Computed values

## Li4AgCl5 [I4/mmm], (100) surface, 3.7 Å film
DFT-PBE results
surface energy: 0.18 J/m²

## BAs, (110) film, about 14 Å thick, with P for the outermost As
DFT-PBEsol results
mean distance to the nearest neighbour: 2.021 Å
height between the outermost atoms: 11.77 Å
distance from a replaced site to the nearest atom of the rest of the film: 1.958 Å

## SrAl2Si2 [#164], neutral Si vacancy (V_Si), 30-atom supercell
DFT-PBEsol results
density of states within about 0.4 eV of the Fermi level: 0.226 states/eV per atom

## KLiTe [#129], Pb-for-Li substitution (Pb_Li), +1.5% biaxial strain in the (001) plane, 1/8 doping
DFT-PBEsol results
lattice constant a: 4.849 Å
lattice constant c: 7.808 Å
mean distance from the doped site to its 4 nearest neighbours: 3.147 Å
change in volume per atom: 3.395 %

## RuIr2 [#164], (0001) facet, thickness t = 6.7 Å
PW91 results
remark: doubtful: it includes the strain energy of another functional's geometry
surface energy: 1.99 J/m²

## HfTiN [#65]
revPBE results
remark: doubtful: it includes the strain energy of another functional's geometry
energy of formation: -1.27 eV per atom

## niobium(IV) carbide [#194]
DFT-PBEsol results
remark: doubtful: it includes the strain energy of another functional's geometry
energy of formation: -0.44 eV per atom
experiment: NbC (NaCl type, Fm-3m): formation enthalpy -33 kcal/mol (298 K)

## HfZr2Ti3N6 [#1], neutral Zr vacancy (V_Zr) (site 2 of 2), 36-atom supercell
optB88-vdW results
density of states within about 0.4 eV of the Fermi level: 0.343 states/eV per atom

## Hf4N3 [#139], (100) facet, thickness t = 6.7 Å
DFT-PBEsol results
density of states within about 0.2 eV of the Fermi level: 0.531 states/eV per atom

## In2S3 [R-3c], (10-11) surface, 11.0 Å film
WC results
ionization potential: 6.25 eV

## LaScSb [#139], neutral Sb vacancy (V_Sb), 30-atom supercell, referenced to the pure elements
DFT-PBEsol results
defect formation energy: 4.23 eV

## NaLiTa2O6 [#146]
SevenNet-0 (machine-learned potential) results
volume: 12.4 Å³ per atom

## 211 MAX phase Zr2AlC, neutral C vacancy (V_C), 32-atom supercell, referenced to the pure elements
LAK results
remark: doubtful: it includes the strain energy of another functional's geometry
defect formation energy: 2.85 eV

## HgSnCO [R3m], (11-20) surface, 14.5 Å film
DFT-PBE results
surface energy: 0.94 J/m²

## pyrite cobalt disulphide, (001) facet, thickness t = 8.1 Å
DFT-PBE results
density of states within about 0.2 eV of the Fermi level: 0.466 states/eV per atom
spin polarisation near the Fermi level: -13.12 %
largest spin moment on one atom: 0.382 μB

## ordered InAs0.6Sb0.4 [#8], neutral antisite As on the Sb sublattice (As_Sb) (site 1 of 2), 30-atom supercell, referenced to the pure elements
PBEsol+D3(BJ) results
remark: doubtful: it includes the strain energy of another functional's geometry
defect formation energy: -0.20 eV